Relaxed structures from a DFT study of an N vacancy near the interface of Si3N4 on the polar faces of GaN

They can include metastable forms and reference structures, such as a clean host or a free molecule. Learned potentials proposed many of the starting structures, and made any amorphous part.

A periodic cell (Ga75H21N145Si50, charge +4, net moment 1 μB), relaxed in r2SCAN:
291
Lattice="11.4786 0 0 -0.4415 11.4701 0 -0.2932 -0.2245 23.9293" pbc="T T T"
H 7.228 10.309 0.025
N 10.21 1.183 0.464
N 9.117 4.327 0.503
N 0.052 6.577 0.491
N 6.984 1.96 0.742
N 5.928 5.065 0.7
N 3.302 5.677 0.663
N 10.551 9.596 0.744
N 3.844 2.674 0.83
N 2.218 8.813 0.765
N 4.31 11.087 0.785
N 0.812 3.575 0.857
N 8.3 7.346 0.867
N 1.701 0.416 1.011
N 5.284 8.104 0.953
N 7.436 10.41 1.007
Ga 8.717 2.482 1.234
Ga 1.836 6.972 1.236
Ga 7.773 5.536 1.261
Ga 10.128 7.797 1.325
Ga 9.252 10.937 1.333
Ga 0.359 1.731 1.412
Ga 5.716 3.198 1.369
Ga 10.897 4.845 1.354
Ga 0.839 10.054 1.373
Ga 6.551 0.278 1.46
Ga 3.478 0.898 1.515
Ga 2.621 4.03 1.497
Ga 3.938 9.353 1.516
Ga 7.04 8.624 1.573
Ga 4.846 6.375 1.685
N 8.802 2.485 3.231
N 7.853 5.527 3.241
N 1.743 7.036 3.222
N 0.376 1.722 3.338
N 5.66 3.256 3.332
N 10.951 4.809 3.272
N 10.122 7.826 3.271
N 0.834 10.107 3.315
N 9.237 10.921 3.288
N 6.54 0.19 3.396
N 3.476 0.943 3.42
N 2.588 4.019 3.393
N 3.92 9.363 3.418
N 4.802 6.328 3.527
N 7.016 8.604 3.465
Ga 9.189 4.266 3.935
Ga 1.691 0.429 4.023
Ga 10.087 1.223 3.993
Ga 7.016 1.989 3.962
Ga 3.923 2.74 4.044
Ga 0.799 3.513 3.99
Ga 6.139 5.002 4.032
Ga -0.035 6.575 3.955
Ga 8.355 7.294 3.978
Ga 2.142 8.825 3.997
Ga 10.532 9.623 3.968
Ga 7.47 10.42 4.018
Ga 3.009 5.797 4.061
Ga 5.254 8.123 4.122
Ga 4.362 11.151 4.083
N 10.097 1.219 5.938
N 7.008 1.982 5.918
N 0.814 3.503 5.928
N 9.213 4.271 5.886
N -0.048 6.571 5.902
N 8.348 7.325 5.918
N 2.13 8.855 5.935
N 10.537 9.637 5.91
N 1.691 0.443 5.96
N 3.904 2.741 5.974
N 6.124 5.022 5.957
N 3.016 5.797 5.977
N 5.234 8.1 6.024
N 7.462 10.409 5.954
N 4.346 11.155 6.004
Ga 6.569 0.203 6.608
Ga 3.451 0.961 6.634
Ga 0.378 1.726 6.622
Ga 8.766 2.492 6.575
Ga 5.681 3.236 6.603
Ga 2.573 4.01 6.619
Ga 10.977 4.785 6.565
Ga 7.894 5.545 6.563
Ga 4.795 6.294 6.612
Ga 1.703 7.081 6.607
Ga 10.108 7.859 6.571
Ga 7.026 8.617 6.584
Ga 3.889 9.368 6.627
Ga 0.811 10.133 6.62
Ga 9.224 10.904 6.606
N 8.761 2.495 8.523
N 5.667 3.232 8.546
N 10.991 4.789 8.517
N 7.881 5.562 8.493
N 1.714 7.087 8.538
N 10.109 7.897 8.52
N 7.003 8.624 8.518
N 6.549 0.191 8.559
N 3.445 0.965 8.578
N 0.389 1.727 8.585
N 2.576 4.013 8.566
N 4.787 6.284 8.552
N 3.884 9.356 8.556
N 0.818 10.144 8.581
N 9.219 10.907 8.559
Ga 9.206 4.297 9.118
Ga -0.062 6.599 9.131
Ga 8.339 7.351 9.115
Ga 5.237 8.084 9.135
Ga 10.087 1.226 9.189
Ga 6.999 1.974 9.186
Ga 3.899 2.744 9.217
Ga 0.825 3.512 9.233
Ga 6.132 5.015 9.154
Ga 3.01 5.799 9.197
Ga 2.128 8.859 9.228
Ga 7.448 10.396 9.184
Ga 4.321 11.141 9.18
Ga 1.704 0.44 9.279
Ga 10.544 9.672 9.269
N 9.195 4.34 11.042
N 8.341 7.379 11.031
N 10.066 1.246 11.132
N 6.138 4.987 11.11
N -0.068 6.64 11.051
N 5.241 8.05 11.075
N 4.278 11.097 11.116
N 6.996 1.959 11.157
N 3.899 2.753 11.182
N 0.826 3.532 11.242
N 3.001 5.802 11.16
N 2.134 8.836 11.186
N 7.429 10.397 11.152
N 1.712 0.431 11.26
N 10.548 9.74 11.304
Ga 10.951 4.874 11.637
Ga 6.479 0.153 11.716
Ga 8.777 2.565 11.693
Ga 7.872 5.626 11.699
Ga 4.801 6.258 11.687
Ga 10.082 7.903 11.727
Ga 6.996 8.593 11.692
Ga 3.924 9.287 11.735
Ga 0.348 1.71 11.85
Ga 5.677 3.217 11.752
Ga 1.66 7.057 11.807
Ga 3.484 0.952 11.868
Ga 2.608 4.041 11.874
Ga 9.128 11 11.852
Ga 0.909 10.113 11.996
H 3.733 1.121 13.449
H 0.222 1.54 13.397
N 6.119 -0.004 13.558
N 8.937 2.957 13.552
N 10.769 5.214 13.569
N 8.049 5.781 13.627
N 4.995 6.118 13.602
N 9.975 7.827 13.633
N 6.965 8.299 13.593
N 1.393 7.112 13.748
N 4.03 8.695 13.738
N 3.014 4.272 13.844
N 9.038 -0.004 13.934
N 5.609 3.137 13.891
H -0.031 4.552 13.97
N 1.517 9.821 13.977
H 6.597 3.368 14.065
Si 9.13 4.584 14.07
Si 8.376 7.424 14.149
H 4.237 9.637 14.11
Si 5.472 7.649 14.189
Si -0.247 6.839 14.26
H 0.491 2.698 14.41
Si 4.659 4.658 14.385
Si 2.354 8.359 14.473
H 9.341 10.972 14.478
Si 5.654 1.329 14.582
Si 6.98 11.156 14.625
Si 8.846 1.709 14.7
N 0.571 3.436 15.121
N 7.281 1.364 15.3
Si 2.165 3.953 15.326
Si 0.874 10.615 15.283
N 1.532 0.828 15.555
N 9.213 4.357 15.743
N 10.649 10.69 15.703
N 4.678 0.522 15.913
N 10.098 1.867 15.92
N 3.362 2.812 15.905
N 5.656 7.669 15.901
N 8.44 7.837 15.865
N -0.411 6.774 16.021
N 6.596 10.179 15.956
Si 10.621 3.484 16.121
N 4.78 4.862 16.11
N 2.763 8.085 16.163
Si -0.107 0.837 16.303
Si 3.049 1.203 16.282
H 9.043 5.14 16.36
N 1.99 5.279 16.443
Si 7.017 8.577 16.454
Si 9.759 7.551 16.919
Si 4.339 7.991 16.877
N 1.235 10.055 16.942
Si 5.282 10.896 16.933
Si 4.644 3.38 16.997
H 6.516 2.081 17.12
Si 0.511 5.794 17.149
Si 3.506 5.434 17.207
Si -0.425 10.215 17.319
N 4.211 9.627 17.514
N -0.339 4.16 17.583
Si 2.478 9.198 17.611
N 5.777 2.394 17.756
N 2.662 1.383 17.949
H 6.758 5.891 17.872
N 10.248 8.914 17.945
N -0.21 0.366 18.043
N 9.331 6.386 18.113
N 4.014 6.775 18.083
N 6.837 0.123 18.221
N 3.608 4.044 18.242
N 7.052 8.731 18.173
H 2.021 0.688 18.311
H 8.869 2.091 18.555
N 0.536 6.787 18.575
Si 7.857 5.845 18.845
Si 7.339 10.328 18.907
Si 2.842 2.72 18.995
Si 10.16 3.918 18.983
Si 5.846 1.291 19.209
N 8.469 4.318 19.267
N 2.105 8.849 19.347
N 9.486 2.181 19.377
Si 10.521 6.481 19.367
Si 10.344 0.608 19.502
N 8.959 10.623 19.56
Si 6.486 8.064 19.728
Si 10.098 9.256 19.656
Si 4.128 6.386 19.799
Si 1.504 7.308 19.937
N 5.011 -0.151 19.993
N 4.156 2.246 20.028
N 1.505 3.018 20.062
N 11.007 4.939 20.06
N 5.161 5.019 20.059
N 2.468 5.915 20.248
N 7.438 6.752 20.287
N 9.858 7.732 20.325
N 4.859 7.938 20.284
N 6.657 9.687 20.353
N 2.21 0.325 20.494
N 6.555 2.461 20.483
Si 8.069 3.213 20.507
Si 1.203 4.66 20.617
N -0.007 9.857 20.591
Si 1.746 10.056 20.592
Si 3.853 0.719 20.799
Si 5.091 3.481 20.813
Si 4.797 9.693 20.832
N 11.034 0.87 21.141
Si 1.168 1.553 21.056
H -0.385 10.631 21.145
Si 8.662 7.287 21.465
N 0.651 7.353 21.581
H 0.11 8.217 21.59
N 3.133 9.844 21.725
Si 7.283 10.015 21.941
N 8.433 0.215 22.197
N 0.835 4.784 22.331
N 9.53 5.898 22.292
N 4.248 3.67 22.373
N 8.201 8.649 22.351
N 5.553 10.096 22.441
N 4.142 0.917 22.473
N 10.313 2.902 22.549
Si 9.901 1.146 22.556
N 1.662 2.142 22.612
Si 9.098 4.184 22.618
Si -0.18 6.169 22.614
H 4.615 6.26 22.569
H 7.671 0.713 22.681
Si 3.389 2.302 23.047
Si 4.078 10.787 22.966
Si 0.465 3.3 23.066
Si 4.354 5.061 23.384
H 2.013 8.644 23.674
H 10.157 9.348 23.654
H 7.958 7.388 23.8
H 5.012 7.854 23.862

A periodic cell (Ga75H21N145Si50, net moment 1 μB), relaxed in r2SCAN:
291
Lattice="11.4786 0 0 -0.4415 11.4701 0 -0.2932 -0.2245 23.9293" pbc="T T T"
H 7.146 10.338 0.018
N 10.141 1.214 0.398
N 9.041 4.384 0.5
N 0.023 6.595 0.482
N 5.841 5.063 0.692
N 3.22 5.679 0.693
N 1.654 0.389 0.842
N 6.913 1.983 0.753
N 3.739 2.661 0.847
N 0.705 3.567 0.817
N 2.163 8.822 0.791
N 10.501 9.605 0.757
N 4.268 11.089 0.787
N 8.238 7.362 0.857
N 5.229 8.105 0.962
N 7.379 10.428 0.998
Ga 8.672 2.496 1.185
Ga 0.363 1.647 1.341
Ga 10.828 4.853 1.347
Ga 7.694 5.551 1.263
Ga 1.778 6.99 1.256
Ga 10.086 7.806 1.311
Ga 9.206 10.965 1.292
Ga 5.619 3.193 1.36
Ga 0.798 10.139 1.375
Ga 6.488 0.296 1.455
Ga 3.325 0.853 1.496
Ga 2.51 4.02 1.483
Ga 3.879 9.363 1.517
Ga 6.988 8.644 1.566
Ga 4.777 6.375 1.69
N 8.749 2.496 3.216
N 7.794 5.539 3.246
N 1.696 7.039 3.243
N 0.326 1.725 3.315
N 5.601 3.261 3.334
N 10.905 4.815 3.278
N 10.07 7.827 3.271
N 0.784 10.091 3.345
N 9.191 10.929 3.272
N 6.495 0.196 3.399
N 3.432 0.938 3.424
N 2.527 4.017 3.389
N 3.875 9.366 3.426
N 4.751 6.332 3.536
N 6.97 8.614 3.463
Ga 6.974 2 3.945
Ga 9.141 4.269 3.921
Ga 1.637 0.427 3.992
Ga 10.049 1.236 3.965
Ga 3.865 2.729 4.029
Ga 0.739 3.499 3.977
Ga 6.088 5.002 4.031
Ga -0.083 6.578 3.954
Ga 8.311 7.301 3.973
Ga 2.09 8.831 4.003
Ga 10.491 9.628 3.959
Ga 7.433 10.434 4.007
Ga 2.955 5.79 4.058
Ga 5.209 8.13 4.119
Ga 4.313 11.161 4.077
N 10.063 1.22 5.932
N 6.976 1.985 5.917
N 0.782 3.502 5.931
N 9.18 4.274 5.887
N -0.08 6.574 5.911
N 8.315 7.328 5.923
N 10.501 9.637 5.918
N 1.659 0.444 5.958
N 3.871 2.741 5.973
N 6.093 5.023 5.963
N 2.987 5.794 5.983
N 5.207 8.101 6.029
N 2.106 8.854 5.952
N 7.43 10.412 5.955
N 4.317 11.155 6.01
Ga 6.539 0.207 6.605
Ga 3.417 0.96 6.627
Ga 0.348 1.724 6.614
Ga 8.737 2.494 6.567
Ga 5.647 3.235 6.6
Ga 2.541 4.006 6.618
Ga 10.948 4.784 6.562
Ga 7.865 5.546 6.562
Ga 4.765 6.294 6.612
Ga 1.675 7.08 6.607
Ga 10.079 7.861 6.572
Ga 6.998 8.621 6.584
Ga 3.862 9.371 6.63
Ga 0.781 10.136 6.613
Ga 9.195 10.909 6.601
N 8.744 2.497 8.525
N 5.65 3.234 8.548
N 10.978 4.788 8.522
N 7.866 5.563 8.497
N 1.702 7.085 8.541
N 10.096 7.895 8.529
N 6.99 8.625 8.525
N 6.533 0.193 8.564
N 3.43 0.964 8.581
N 0.374 1.726 8.588
N 2.562 4.013 8.568
N 4.775 6.285 8.554
N 3.875 9.356 8.564
N 0.804 10.141 8.585
N 9.202 10.907 8.564
Ga 9.194 4.298 9.121
Ga -0.071 6.596 9.135
Ga 8.327 7.35 9.122
Ga 5.225 8.081 9.145
Ga 10.073 1.227 9.189
Ga 6.983 1.977 9.19
Ga 3.883 2.745 9.23
Ga 0.816 3.51 9.241
Ga 6.117 5.013 9.163
Ga 3 5.796 9.207
Ga 2.118 8.856 9.23
Ga 7.433 10.398 9.192
Ga 4.306 11.142 9.19
Ga 1.69 0.438 9.281
Ga 10.532 9.672 9.274
N 9.199 4.341 11.047
N 8.346 7.375 11.038
N 10.063 1.243 11.132
N 6.142 4.984 11.115
N -0.058 6.634 11.057
N 5.249 8.048 11.083
N 4.278 11.095 11.129
N 6.994 1.961 11.161
N 3.895 2.754 11.183
N 0.831 3.527 11.243
N 3.007 5.801 11.154
N 2.146 8.83 11.186
N 7.426 10.398 11.163
N 1.711 0.425 11.261
N 10.554 9.739 11.313
Ga 10.963 4.866 11.649
Ga 6.476 0.159 11.733
Ga 8.776 2.565 11.695
Ga 7.873 5.622 11.719
Ga 4.8 6.254 11.713
Ga 10.094 7.897 11.733
Ga 7.003 8.589 11.706
Ga 5.668 3.215 11.778
Ga 1.677 7.05 11.82
Ga 3.933 9.282 11.755
Ga 3.479 0.96 11.882
Ga 0.35 1.71 11.852
Ga 2.611 4.051 11.937
Ga 9.131 10.998 11.863
Ga 0.929 10.103 12.007
H 0.216 1.533 13.395
H 3.704 1.107 13.454
N 8.967 2.953 13.547
N 6.126 0.023 13.577
N 10.812 5.2 13.584
N 8.098 5.776 13.638
N 5.036 6.111 13.609
N 10.014 7.818 13.635
N 7.003 8.292 13.602
N 2.989 4.274 13.814
N 1.423 7.123 13.75
N 4.08 8.681 13.753
N 9.047 -0.004 13.94
N 5.611 3.139 13.884
H 0.011 4.538 13.994
N 1.603 9.811 13.963
H 6.588 3.395 14.077
Si 9.17 4.573 14.08
H 4.279 9.622 14.13
Si 8.417 7.421 14.154
Si 5.517 7.619 14.203
Si -0.199 6.834 14.265
H 0.502 2.675 14.444
Si 4.593 4.657 14.368
Si 2.409 8.33 14.492
H 9.353 10.967 14.477
Si 5.662 1.357 14.619
Si 6.989 11.182 14.64
Si 8.875 1.715 14.708
N 0.6 3.408 15.154
N 7.307 1.386 15.308
Si 2.223 3.912 15.287
Si 0.946 10.607 15.252
N 1.578 0.815 15.522
N 9.238 4.323 15.747
N 10.717 10.653 15.657
N 4.712 0.498 15.944
N 10.144 1.837 15.896
N 3.427 2.762 15.889
N 5.719 7.666 15.914
N 8.488 7.858 15.865
N -0.362 6.774 16.016
N 6.63 10.199 15.969
N 4.759 4.855 16.101
Si 10.654 3.459 16.16
N 2.837 8.031 16.189
Si -0.057 0.808 16.27
Si 3.075 1.195 16.297
H 9.081 5.112 16.36
N 2.001 5.251 16.427
Si 7.063 8.6 16.454
Si 9.827 7.568 16.896
Si 4.411 7.938 16.924
N 1.318 10.025 16.896
Si 4.62 3.37 17.008
Si 5.307 10.897 16.967
H 6.528 2.109 17.186
Si 3.498 5.406 17.225
Si 0.535 5.745 17.151
Si -0.337 10.19 17.276
N 4.27 9.593 17.541
N -0.368 4.197 17.607
Si 2.54 9.17 17.606
N 5.786 2.435 17.807
H 6.816 6.026 17.835
N 2.653 1.352 17.949
N 10.331 8.907 17.921
N -0.113 0.308 17.989
N 9.413 6.416 18.089
N 4.119 6.702 18.137
N 6.833 0.158 18.243
N 3.582 4.025 18.24
N 7.087 8.773 18.168
H 2.058 0.636 18.339
H 8.76 2.133 18.591
N 0.626 6.734 18.589
Si 7.934 5.959 18.786
Si 7.361 10.376 18.902
Si 2.803 2.72 18.96
Si 10.077 3.873 19.022
N 9.651 2.191 19.08
Si 5.852 1.35 19.268
N 8.372 4.396 19.309
N 2.135 8.839 19.34
Si 10.361 0.665 19.374
Si 10.589 6.485 19.37
N 8.99 10.654 19.474
Si 10.131 9.287 19.619
Si 6.52 8.12 19.725
Si 4.318 6.275 19.874
Si 1.625 7.258 19.932
N 5.004 -0.118 20.018
N 4.067 2.242 20.042
N 1.458 3.01 20.019
N 10.974 4.935 20.063
N 7.519 6.847 20.238
N 2.59 5.857 20.286
N 9.924 7.763 20.299
N 4.918 7.921 20.311
N 6.656 9.738 20.34
N 5.481 4.94 20.356
N 2.172 0.315 20.492
N 6.467 2.511 20.612
Si 7.297 4.021 20.606
Si 1.184 4.635 20.61
N -0.006 9.874 20.587
Si 1.737 10.049 20.584
Si 3.803 0.719 20.804
Si 4.795 9.709 20.834
Si 4.944 3.419 20.922
Si 1.112 1.555 21.022
N 10.981 0.908 21.067
H -0.376 10.685 21.097
Si 8.713 7.373 21.441
N 0.713 7.335 21.548
H 0.179 8.204 21.52
N 3.129 9.841 21.709
Si 7.267 10.073 21.932
N 8.364 0.261 22.112
N 0.792 4.786 22.318
N 9.533 6.001 22.294
N 8.224 8.728 22.319
H 7.556 0.828 22.396
N 4.046 3.668 22.406
N 5.53 10.125 22.438
N 4.053 0.927 22.485
Si 9.811 1.213 22.46
N 10.129 2.986 22.461
N 1.533 2.166 22.571
Si 8.934 4.334 22.607
Si -0.177 6.197 22.602
H 4.476 6.267 22.604
Si 0.321 3.311 23.02
Si 4.035 10.801 22.971
Si 3.226 2.276 23.074
Si 4.232 5.057 23.401
H 1.949 8.66 23.701
H 10.141 9.372 23.664
H 7.904 7.385 23.788
H 4.95 7.846 23.872

A periodic cell (Ga75H21N145Si50, charge +3), relaxed in r2SCAN:
291
Lattice="11.4786 0 0 -0.4415 11.4701 0 -0.2932 -0.2245 23.9293" pbc="T T T"
H 7.26 10.26 0.038
N 10.15 1.183 0.457
N 0.013 6.591 0.529
N 7.001 1.946 0.798
N 3.863 2.71 0.824
N 0.764 3.535 0.831
N 9.202 4.362 0.771
N 6.17 4.967 0.826
N 2.17 8.835 0.82
N 10.543 9.608 0.781
N 4.298 11.067 0.805
N 1.688 0.426 0.887
N 3.055 5.75 0.891
N 5.268 8.052 0.888
N 8.307 7.325 0.955
N 7.417 10.377 1.025
Ga 8.746 2.466 1.308
Ga 9.233 10.933 1.344
Ga 0.373 1.666 1.381
Ga 10.962 4.845 1.449
Ga 4.774 6.244 1.416
Ga 1.761 7.019 1.356
Ga 10.129 7.818 1.364
Ga 0.84 10.144 1.388
Ga 6.536 0.248 1.469
Ga 3.398 0.897 1.469
Ga 5.707 3.152 1.454
Ga 2.578 4.04 1.469
Ga 7.881 5.544 1.541
Ga 3.919 9.305 1.509
Ga 7 8.586 1.578
N 0.356 1.722 3.341
N 8.795 2.481 3.297
N 1.693 7.071 3.333
N 10.112 7.83 3.317
N 0.819 10.114 3.35
N 9.222 10.917 3.308
N 6.535 0.184 3.408
N 3.473 0.937 3.405
N 5.66 3.24 3.39
N 2.574 3.988 3.401
N 10.978 4.812 3.359
N 7.885 5.535 3.436
N 4.811 6.297 3.378
N 3.912 9.346 3.416
N 7.002 8.594 3.475
Ga 1.683 0.435 4.003
Ga 10.091 1.212 4.013
Ga 7.016 1.975 3.995
Ga 3.904 2.721 4.043
Ga 0.807 3.492 4.013
Ga 9.221 4.247 4.013
Ga 6.103 5.016 4.041
Ga 3.023 5.794 3.992
Ga -0.05 6.586 4.026
Ga 8.358 7.329 4.043
Ga 2.125 8.846 4.021
Ga 10.533 9.63 3.985
Ga 7.456 10.409 4.021
Ga 5.231 8.067 4.068
Ga 4.347 11.14 4.062
N 7.008 1.978 5.949
N 3.02 5.796 5.946
N 10.531 9.639 5.936
N 1.689 0.447 5.962
N 10.095 1.213 5.965
N 3.9 2.734 5.983
N 0.813 3.498 5.958
N 9.219 4.262 5.952
N 6.111 5.025 5.973
N -0.064 6.574 5.965
N 8.346 7.34 5.973
N 5.225 8.087 5.995
N 2.128 8.867 5.962
N 7.453 10.408 5.964
N 4.342 11.153 5.998
Ga 6.558 0.199 6.611
Ga 3.446 0.955 6.628
Ga 0.381 1.72 6.63
Ga 8.765 2.482 6.602
Ga 5.673 3.235 6.602
Ga 2.576 4.016 6.606
Ga 10.983 4.781 6.597
Ga 7.886 5.547 6.568
Ga 4.781 6.294 6.605
Ga 1.711 7.08 6.594
Ga 10.106 7.871 6.607
Ga 7.004 8.62 6.583
Ga 3.891 9.365 6.611
Ga 0.808 10.141 6.623
Ga 9.216 10.9 6.616
N 5.664 3.234 8.55
N 10.992 4.79 8.546
N 7.879 5.566 8.502
N 4.785 6.291 8.549
N 1.715 7.09 8.532
N 6.996 8.631 8.522
N 3.886 9.363 8.55
N 6.543 0.195 8.568
N 3.445 0.965 8.579
N 0.388 1.723 8.596
N 8.758 2.494 8.55
N 2.574 4.016 8.561
N 10.109 7.903 8.553
N 0.815 10.148 8.59
N 9.212 10.907 8.574
Ga 9.203 4.301 9.125
Ga 6.128 5.018 9.143
Ga -0.055 6.602 9.134
Ga 8.332 7.357 9.115
Ga 5.233 8.092 9.125
Ga 10.087 1.224 9.195
Ga 6.992 1.977 9.191
Ga 3.895 2.747 9.212
Ga 0.826 3.509 9.233
Ga 3.007 5.802 9.183
Ga 2.13 8.86 9.216
Ga 7.441 10.401 9.189
Ga 4.317 11.144 9.182
Ga 1.706 0.441 9.279
Ga 10.545 9.678 9.277
N 8.341 7.387 11.033
N 10.065 1.244 11.136
N 9.193 4.349 11.052
N 6.14 4.993 11.098
N 2.998 5.809 11.132
N -0.061 6.641 11.056
N 5.245 8.069 11.062
N 4.277 11.106 11.125
N 6.991 1.969 11.167
N 3.894 2.759 11.175
N 0.815 3.525 11.235
N 2.139 8.839 11.18
N 7.424 10.41 11.162
N 1.716 0.432 11.259
N 10.552 9.745 11.314
Ga 10.955 4.875 11.637
Ga 4.798 6.275 11.643
Ga 6.472 0.167 11.726
Ga 8.779 2.568 11.683
Ga 5.668 3.23 11.748
Ga 7.867 5.634 11.696
Ga 10.089 7.903 11.717
Ga 6.999 8.603 11.686
Ga 3.925 9.294 11.727
Ga 0.349 1.707 11.849
Ga 1.671 7.058 11.8
Ga 3.48 0.966 11.875
Ga 2.589 4.05 11.865
Ga 9.13 11.001 11.85
Ga 0.919 10.115 11.991
H 0.225 1.494 13.393
H 3.709 1.119 13.454
N 8.98 2.953 13.536
N 5.011 6.15 13.537
N 6.114 0.048 13.58
N 10.787 5.219 13.576
N 8.07 5.793 13.627
N 9.99 7.826 13.622
N 6.983 8.319 13.59
N 1.402 7.129 13.742
N 4.052 8.705 13.737
N 2.925 4.306 13.763
N 9.041 -0.008 13.938
N 5.578 3.186 13.906
H -0.025 4.542 13.977
N 1.558 9.818 13.973
H 6.548 3.476 14.088
Si 9.148 4.582 14.058
Si 8.392 7.441 14.142
H 4.251 9.65 14.102
Si 5.491 7.651 14.164
Si 4.528 4.725 14.288
Si -0.232 6.843 14.264
H 0.449 2.639 14.408
Si 2.384 8.351 14.475
H 9.341 10.96 14.478
Si 5.683 1.397 14.603
Si 6.981 11.189 14.631
Si 8.884 1.71 14.687
N 0.543 3.386 15.105
Si 2.134 3.947 15.241
N 7.314 1.402 15.303
Si 0.91 10.6 15.281
N 1.558 0.808 15.566
N 9.19 4.318 15.723
N 10.688 10.65 15.704
N 3.362 2.796 15.82
N 10.114 1.823 15.921
N 5.688 7.67 15.883
N 8.463 7.884 15.853
N 4.741 0.604 15.992
N 4.561 5.003 15.984
N -0.417 6.801 16.018
N 6.594 10.203 15.958
Si 10.609 3.453 16.127
N 2.797 8.032 16.165
Si -0.084 0.802 16.316
Si 3.063 1.22 16.296
H 9.032 5.099 16.345
N 1.858 5.256 16.385
Si 7.03 8.594 16.431
Si 4.577 3.513 16.832
H 6.772 2.62 16.854
Si 9.79 7.602 16.901
Si 4.369 7.945 16.869
N 1.294 10.015 16.925
Si 5.266 10.878 16.919
Si 3.345 5.464 17.146
Si 0.416 5.734 17.153
Si -0.354 10.189 17.323
N 6.076 3.057 17.47
N 4.237 9.596 17.521
N 11.036 4.188 17.582
Si 2.502 9.142 17.624
H 6.754 6.145 17.834
N -0.125 0.302 18.038
N 2.725 1.352 17.968
N 10.309 8.906 17.969
N 3.509 4.005 18.112
N 9.374 6.454 18.093
N 4.01 6.721 18.072
N 6.867 0.078 18.222
N 7.069 8.72 18.157
H 2.149 0.611 18.344
H 8.922 1.971 18.314
N 0.563 6.683 18.62
Si 7.899 5.991 18.758
Si 9.944 3.831 18.95
Si 7.402 10.265 18.906
Si 2.733 2.744 18.96
Si 6.642 3.682 18.99
N 8.214 4.322 18.96
N 9.593 2.137 19.067
Si 10.362 0.661 19.436
Si 10.519 6.469 19.39
N 2.1 8.801 19.364
Si 6.086 0.84 19.505
N 8.978 10.634 19.533
Si 4.217 6.193 19.731
Si 6.486 8.056 19.723
Si 10.109 9.259 19.673
N 1.282 2.984 19.916
N 5.4 4.747 19.857
N 10.784 4.891 20.048
Si 1.577 7.209 19.951
N 6.399 2.374 20.123
N 4.497 11.255 20.1
N 2.54 5.792 20.242
N 7.486 6.785 20.246
N 3.777 2.348 20.263
N 9.857 7.731 20.348
N 4.881 7.804 20.293
N 6.623 9.679 20.338
N 2.147 0.269 20.514
Si 1.014 4.578 20.569
Si 1.702 10.005 20.622
N -0.041 9.839 20.65
Si 3.744 0.748 20.835
Si 5.028 3.332 20.783
Si 4.703 9.537 20.917
Si 1.126 1.569 21.038
N 10.975 0.919 21.138
H -0.403 10.654 21.162
N 0.64 7.28 21.546
Si 8.646 7.297 21.498
H 0.143 8.171 21.536
N 3.08 9.759 21.761
Si 7.228 10.007 21.948
N 8.317 0.22 22.171
N 0.702 4.765 22.281
N 4.762 3.568 22.44
H 5.969 5.92 22.418
N 9.449 5.937 22.38
N 8.158 8.661 22.354
N 5.492 10.024 22.447
N 4.096 0.885 22.494
Si 9.773 1.208 22.525
N 1.696 2.277 22.526
N 10.059 2.97 22.556
H 7.572 0.703 22.692
Si -0.235 6.164 22.654
Si 8.855 4.305 22.917
Si 3.49 2.386 23.037
Si 0.352 3.296 23.044
Si 6.085 4.573 23.037
Si 4.029 10.761 22.999
H 1.948 8.618 23.728
H 10.175 9.368 23.69
H 5.023 7.904 23.8
H 7.948 7.23 23.872
